First-principles data

N-doped NiSi(212)/Si(001) interface (N on Si site), 0.84 × 10¹⁴ atoms per square centimeter by r²SCAN (remark: another sort of site lies lower; the contact is strongly strained; the reference site may not be converged; an idealized interface; this method failed its lab check) → segregation energy (from the interior of Si) -1.40 eV, segregation energy (from the interior of NiSi) -2.96 eV
Mo$_3$Si on top of SiGe(110) by r2SCAN with HSE06 band edges → electron barrier 0.70 eV, hole barrier 0.34 eV